1. CaZnAsH (R-3m), (11-20) surface, 8.2 Å film: HSE06 ionization energy 4.6 eV
2. BiSeBr (#186), 2D sheet, thickness of 2 layers: HSE06+D3 (remark: doubtful) ionization energy 7.0 eV
3. CdGeN2 (#122), (110)-oriented surface, 5.2 Å thick film: r²SCAN ionization energy 5.7 eV
4. InGa4PAs4 (Imm2), (010) surface, 6.0 Å film: r²SCAN ionization energy 5.1 eV